Calculated properties

DFT-LDA predicts that In at the Si position in CsKSiH₆ (F4̄3m) (1/8 substitution) (remark: doubtful: it includes the strain energy of another functional's geometry) has a substitution energy of 2.9 eV. r²SCAN gives Al at the Ga position in Ta₁₀Ga₆N (P3̄1m) (1/12 substitution) a substitution energy of 0.1 eV. r2SCAN+SOC gives Cl substituting for Te (site 2 of 2) in LaY2In3Te6 (C2/m) (1 in 18) (remark: doubtful: it includes the strain energy of another functional's geometry) a substitution energy of -0.4 eV. PET-OMat-S (machine-learned potential) predicts that Bi substituting for S in zinc-blende ZnS (F-43m) (1 in 16) has a substitution energy of 3.7 eV.